HSE06 gives a (100)-oriented surface of Sc4TiN4 [I4/m, no. 87] (film thickness 7.0 Å) a vacuum work function of 2.2 eV.

vdW-DF2 predicts that the neutral Cr vacancy (Vac_Cr) in V4Cr [R-3m, no. 166] (periodic cell with 35 atoms) has a DOS within ~0.4 eV of E_F of 1.335 states/eV per atom.

HSE06 gives Cd4Zn3SeS6 [C2] (close pair) a calculated widest band gap in the vicinity of the Fermi level of 2.238 eV, a calculated E_LUMO − E_HOMO of 2.238 eV and a defect–defect interaction energy (negative if attractive) of -0.014 eV.

r²SCAN+rVV10 gives a (10-10)-oriented surface of Mn6Ge2P [P-62m, no. 189] (film thickness 10.9 Å) (remark: doubtful: it includes the strain energy of another functional's geometry) a surface formation energy of 2.0 J m⁻².

HSE06 gives substitutional Ga on the Al site (GaAl) in ScAgZnAl [F-43m, no. 216] (site fraction 1/8) (remark: doubtful: it includes the strain energy of another functional's geometry) an energy of substitution of 0.2 eV.

PBEsol predicts that a (110)-oriented surface of Y2ZnAl [P4/mmm, no. 123] (film thickness 5.0 Å) has a vacuum work function of 3.4 eV.

PBEsol predicts that Rh2CoAl [Fm-3m, no. 225] (remark: without LO-TO splitting) has an ω_max(Γ) of 315 cm^-1.

r²SCAN+SOC gives a (010)-oriented surface of Sc4BBr3Cl2 [C2/m, no. 12] (film thickness 5.4 Å) (remark: doubtful: it includes the strain energy of another functional's geometry) a surface formation energy of 1.0 J m⁻².

PBEsol gives a (11-20)-oriented surface of CaZn [R-3m, no. 166] (film thickness 8.7 Å) a vacuum work function of 3.3 eV.

MS-PBEl predicts that ScIBr [P21/m, no. 11] has a DOS within ~0.4 eV of E_F of 0.685 states/eV per atom.

r²SCAN+D3(BJ) predicts that a sheet of Hf3TiS3Se5 [Pm] (1 layer) has a direction-averaged hole mass m_h (harmonic mean) of 0.187 mₑ.

r²SCAN+rVV10 gives substitutional Ge (GeB) (6-fold site) in alpha-rhombohedral boron (site fraction 1/48) an energy of substitution of 4.6 eV.